Crystal	System	Functional	Remark	Mean ICOHP of the intact Al–Ni back bonds before modification, for surface Al bonded to 4 N of the added atoms [eV]	Back-bond strength as mean ICOHP after modification, intact Al–Ni bonds of surface Al bonded to 4 added N [eV]
NiAl (110) surface, bare before adsorption, with 17.3 × 10¹⁴ N atoms/cm² adsorbed	surface unit cell of 0.92 nm²	r2SCAN+rVV10	a rebuilt layer, which a real surface needn't reach; from a provisional projection	-1.40	-0.45